Simulation summary

DFT (r2SCAN) gives a Ga atom (bonded to 4 O at 1.83 to 1.88 Å) (the higher in coupling of 2 such) in amorphous Ga-Zn oxide (Ga:Zn = 2:1) (defect-free, quenched sample 8) (remark: such values missed their lab check; a learned potential made the glass) a ⁷¹Ga quadrupole coupling constant (C_Q) of 14.9 MHz and an electric field gradient asymmetry parameter of 0.56.
DFT (r2SCAN) predicts that a Ga atom (bonded to 5 O; 2.34 Å from the defect) at interstitial H (charge -1; as a hydroxyl; nearest metals Ga at 2.3 Å, In at 2.5 Å, In at 2.5 Å, In at 2.8 Å and Ga at 3.1 Å) in amorphous In-Ga oxide (In:Ga = 1:2) (remark: such values missed their lab check; a learned potential made the glass; metals trap two of the electrons, and in HSE06 such forms are almost never as stable as charge +1; includes a lasting rearrangement of the glass) has a ⁷¹Ga quadrupole coupling constant (C_Q) of 18.6 MHz and an electric field gradient asymmetry parameter of 0.47.
DFT (r2SCAN) predicts that a Ga atom (bonded to 4 O at 1.83 to 1.85 Å) in amorphous In-Ga-Zn oxide (In:Ga:Zn = 3:1:1) (defect-free, quenched sample 5) (remark: such values missed their lab check; a learned potential made the glass) has a ⁷¹Ga quadrupole coupling constant (C_Q) of -7.2 MHz and an electric field gradient asymmetry parameter of 0.14.
HSE06 on r2SCAN geometries predicts that a Ga atom (bonded to 5 O; 3.12 Å from the defect) at interstitial H (charge -1; as H on metal; nearest metals Ga at 1.5 Å, Ga at 2.6 Å, Ga at 2.7 Å, In at 2.8 Å and Ga at 3.1 Å) in indium gallium oxide (amorphous, 1 In per 5 Ga) (remark: such values missed their lab check; a learned potential made the glass; usually not the lowest form at this charge; includes a lasting rearrangement of the glass) has a ⁷¹Ga quadrupole coupling constant (C_Q) of -14.0 MHz.
HSE06 on r2SCAN geometries predicts that a Ga atom (bonded to 5 O; 3.12 Å from the defect) at interstitial H (charge +1; as a hydroxyl; nearest metals Ga at 2.5 Å, In at 2.7 Å, In at 3.0 Å, Zn at 3.0 Å and Ga at 3.1 Å) in amorphous In-Ga-Zn oxide (In:Ga:Zn = 1:2:1) (remark: such values missed their lab check; a learned potential made the glass) has a ⁷¹Ga quadrupole coupling constant (C_Q) of -11.5 MHz.
HSE06 on r2SCAN geometries predicts that a Ga atom (bonded to 5 O; 2.86 Å from the defect) at an O vacancy holding two H (charge 0; as two H on metals; the missing O was bonded to 1 In, 1 Ga and 1 Zn; nearest metals Zn at 2.1 Å, Ga at 2.2 Å, In at 2.6 Å, Ga at 2.8 Å and Zn at 3.1 Å) in amorphous InGaZnO_x (In/Ga/Zn molar ratio 1/4/1) (remark: such values missed their lab check; a learned potential made the glass) has a ⁷¹Ga quadrupole coupling constant (C_Q) of -12.7 MHz.
DFT (r2SCAN) predicts that a Ga atom (bonded to 4 O; 3.47 Å from the defect) at interstitial H (charge +1; as a hydroxyl; nearest metals Ga at 2.4 Å, Zn at 2.6 Å, In at 3.0 Å, Ga at 3.1 Å and Zn at 3.3 Å) in amorphous In-Ga-Zn oxide (In:Ga:Zn = 1:3:2) (remark: such values missed their lab check; a learned potential made the glass; the sign means little, as η is near 1) has a ⁷¹Ga quadrupole coupling constant (C_Q) of 12.2 MHz and an electric field gradient asymmetry parameter of 0.96.
LAK on r2SCAN geometries predicts that a Ga atom (bonded to 5 O; 3.74 Å from the defect) at interstitial H (charge +1; as a hydroxyl; nearest metals Ga at 2.5 Å, Ga at 2.5 Å, Ga at 2.8 Å, Zn at 3.1 Å and Zn at 3.3 Å) in amorphous Ga-Zn oxide (Ga:Zn = 5:1) (remark: such values missed their lab check; a learned potential made the glass) has a ⁷¹Ga quadrupole coupling constant (C_Q) of -21.7 MHz.
DFT (r2SCAN) predicts that a Ga atom (bonded to 5 O; 2.51 Å from the defect) at interstitial H (charge +1; as a hydroxyl; nearest metals Ga at 2.3 Å, Ga at 2.4 Å, Ga at 2.4 Å, Ga at 2.5 Å and Ga at 2.9 Å) in amorphous form of Ga2O3 (remark: such values missed their lab check; a learned potential made the glass) has a ⁷¹Ga quadrupole coupling constant (C_Q) of -12.5 MHz and an electric field gradient asymmetry parameter of 0.58.
DFT (r2SCAN) predicts that a Ga atom (bonded to 6 O; 2.51 Å from the defect) at interstitial H (charge +1; as a hydroxyl; nearest metals Ga at 2.4 Å, Ga at 2.5 Å, In at 2.7 Å, Ga at 2.9 Å and Ga at 3.0 Å) in amorphous InGaZnO_x (In/Ga/Zn molar ratio 2/3/1) (remark: such values missed their lab check; a learned potential made the glass) has a ⁷¹Ga quadrupole coupling constant (C_Q) of -6.0 MHz and an electric field gradient asymmetry parameter of 0.57.
DFT (r2SCAN) gives a Ga atom (bonded to 4 O; 3.58 Å from the defect) at interstitial H (charge -1; as H on metal; nearest metals Ga at 1.7 Å, In at 1.9 Å, In at 2.9 Å, In at 3.2 Å and Ga at 3.6 Å) in amorphous In-Ga oxide (In:Ga = 2:1) (remark: such values missed their lab check; a learned potential made the glass; usually not the lowest form at this charge) a ⁷¹Ga quadrupole coupling constant (C_Q) of 24.3 MHz and an electric field gradient asymmetry parameter of 0.56.
DFT (r2SCAN) gives a Ga atom (bonded to 4 O; 2.44 Å from the defect) at an O vacancy with one H 2.1 Å away (charge +1; as H on metal; the missing O was bonded to 3 Ga; the metals nearest to the vacant site are Ga at 1.9 Å, Ga at 2.2 Å, Ga at 2.4 Å, Zn at 2.6 Å and Zn at 2.7 Å) in gallium zinc oxide (amorphous, 1 Ga per 2 Zn) (remark: such values missed their lab check; a learned potential made the glass; the sign means little, as η is near 1) a ⁷¹Ga quadrupole coupling constant (C_Q) of 27.1 MHz and an electric field gradient asymmetry parameter of 0.95.